With rev-vdW-DF2, we obtain for a substitutional bismuth impurity at the aluminum site in Al6Ge5 (space group No. 167) (1 of 24 replaced) (remark: doubtful: it includes the strain energy of another functional's geometry) a substitution energy of 1.56 eV.

Calculations on a (100)-oriented surface of Au<sub>2</sub>PdTi (space group Pmmn) (slab thickness = 7.0 Å) with WC yield a density of states within about 0.2 eV of the Fermi level of 0.867 states/eV per atom.

Calculations on a (100)-oriented surface of MnScSi (space group P4/nmm) (slab thickness = 5.6 Å) with DFT-PBEsol yield a work function of 3.85 eV.

With SevenNet-l3i5 (machine-learned potential), we obtain for a (10-10)-oriented surface of Sn<sub>2</sub>GaY<sub>6</sub> (space group P-62m) (slab thickness = 14.2 Å) a surface energy of 0.73 J/m2.